Simulation summary

We ran BEEF-vdW on La incorporated on the Mo sublattice in C11b MoGe2 (substitution level 1/9) and found that its density of states within about 0.4 eV of the Fermi energy is 0.361 states/eV per atom.
When Cd incorporated on the Al sublattice in tetragonal Ti2Al (I4/mmm) (substitution level 1/9) is calculated with r²SCAN+SOC, the density of states within about 0.4 eV of the Fermi energy is 0.767 states/eV per atom.
We ran HSE12 on Zn substituting for Ga (8-fold site) in La2Pt4PdGa3 (C222) (1 in 9) and found that its density of states within about 0.4 eV of the Fermi energy is 0.322 states/eV per atom.
We ran HISS on Cd substituting for Mg in MgIn7 (Fm-3m) (1 in 4) (remark: doubtful) and found that its density of states within about 0.4 eV of the Fermi energy is 0.456 states/eV per atom.
When a neutral Fe vacancy (site 4 of 4) in trigonal MgTa3Fe8 (P3m1) (supercell of 36 atoms) is calculated with DFT (PBEsol) (remark: doubtful: the cells may be in different spin or electronic states, so their differences needn't come from the stated change), the density of states within about 0.4 eV of the Fermi energy is 1.082 states/eV per atom, the spin polarization near E_F is 0.55 %, the net μ_spin per cell is 3.787 μ_B and the largest single-site spin moment (m_max) is 1.387 μ_B.
When Al incorporated on the Co sublattice (next to 6 Co, 5 Ni and 1 Pd) in monoclinic Co3PdNi4 (Pm) (substitution level 1/12) is calculated with HISS (remark: doubtful: the cells may be in different spin or electronic states, so their differences needn't come from the stated change), the density of states within about 0.4 eV of the Fermi energy is 0.227 states/eV per atom, the spin polarization near E_F is -6.75 %, the net μ_spin per cell is 35.84 μ_B and the largest single-site spin moment (m_max) is 2.254 μ_B.
When monoclinic SrV3O8 (C2/m) is calculated with rev-vdW-DF2+SOC, the density of states within about 0.4 eV of the Fermi energy is 0.313 states/eV per atom, the largest single-site spin moment (m_max) is 0.830 μ_B and the maximum absolute site-resolved orbital moment m_orb is 0.041 μ_B.
We ran optPBE-vdW on tetragonal BaSrMg2Si2 (P4mm) and found that its density of states within about 0.4 eV of the Fermi energy is 0.146 states/eV per atom.
When monoclinic MoVPtWSe8 (P2) is calculated with rev-vdW-DF2, the density of states within about 0.4 eV of the Fermi energy is 0.474 states/eV per atom.
When Sb incorporated on the Se sublattice (3-fold site) in rhombohedral Ti4MnSe8 (R-3m) (substitution level 1/16) is calculated with AM05, the density of states within about 0.4 eV of the Fermi energy is 0.561 states/eV per atom, the spin polarization near E_F is -0.73 %, the net μ_spin per cell is 8.801 μ_B and the largest single-site spin moment (m_max) is 3.971 μ_B.
We ran GAM on Mg4Au6InHg (P2/m) and found that its density of states within about 0.4 eV of the Fermi energy is 0.269 states/eV per atom.
When a neutral Ir-on-In antisite in Sr2Ir2InSi (P4mm) (24-atom cell) is calculated with HSE06 hybrid DFT (remark: doubtful: the average over energy may be far from the value at the Fermi level itself, and can even change the other way), the density of states within about 0.4 eV of the Fermi energy is 0.287 states/eV per atom.
We ran rVV10 on trigonal PtTiNb2S8 (P3m1) and found that its density of states within about 0.4 eV of the Fermi energy is 0.401 states/eV per atom.
When Cu substituting for Zn in La5Zn2Sn (I4/mcm) (1 in 8) is calculated with WC, the density of states within about 0.4 eV of the Fermi energy is 1.254 states/eV per atom.
When Ni substituting for Ge in Sc3GeTe2 (C2/c) (1 in 6) is calculated with DFT-LDA, the density of states within about 0.4 eV of the Fermi energy is 0.431 states/eV per atom.
When orthorhombic Ba2Pd4Sn3Bi (C222) is calculated with DFT (PBEsol), the density of states within about 0.4 eV of the Fermi energy is 0.529 states/eV per atom.
When Ir3S2 (R32) is calculated with r2SCAN meta-GGA, the density of states within about 0.4 eV of the Fermi energy is 0.657 states/eV per atom.
When trigonal Ru7Rh5 (P3m1) is calculated with HISS (remark: doubtful: the cells may be in different spin or electronic states, so their differences needn't come from the stated change), the density of states within about 0.4 eV of the Fermi energy is 0.774 states/eV per atom.
We ran HSE12s on Sn substituting for Ta (next to 5 Si, 2 Ta and 8 V) in Ta3NbV6Si6 (Amm2) (1 in 6) and found that its density of states within about 0.4 eV of the Fermi energy is 0.434 states/eV per atom.
When a neutral Sc-on-Sn antisite in Sc10Sn3Sb3 (P-62m) (32-atom cell) is calculated with HSE06 hybrid DFT, the density of states within about 0.4 eV of the Fermi energy is 0.650 states/eV per atom.
When neutral antisite Ir on the Rh sublattice in cubic ScIrRh6 (Fm-3m) (supercell of 32 atoms) is calculated with DFT (PBEsol), the density of states within about 0.4 eV of the Fermi energy is 0.887 states/eV per atom.
When Zn incorporated on the Co sublattice (site 4 of 5) in hexagonal RhCo4 (P-6m2) (12.5% Zn substitution) is calculated with DFT (PBEsol), the density of states within about 0.4 eV of the Fermi energy is 1.034 states/eV per atom, the spin polarization near E_F is -24.75 %, the net μ_spin per cell is 12.27 μ_B and the largest single-site spin moment (m_max) is 1.862 μ_B.
When O substituting for N in TiMoN2 (P-3m1) (1 in 18) is calculated with DFT (PBEsol), the density of states within about 0.4 eV of the Fermi energy is 0.315 states/eV per atom.
When neutral interstitial O in orthorhombic TaAl2 (Pnma) (supercell of 24 atoms) is calculated with DFT-LDA, the density of states within about 0.4 eV of the Fermi energy is 0.391 states/eV per atom.